According to DFT (PBEsol), InGaPAs in P-4m2 (2 + 2 superlattice) has an electron effective mass of 0.03 m_e.

According to PBE+D3(BJ), Al3PAs2 in Imm2 (remark: doubtful) has an electron effective mass of 0.32 m_e.

At the GLLB-SC level, ZnHgS2 in Pmn21 shows an electron effective mass of 0.13 m_e.

According to r2SCAN meta-GGA, ordered Si0.5Ge0.5O2 in Pmma (2 + 2 superlattice) has an electron effective mass of 0.53 m_e.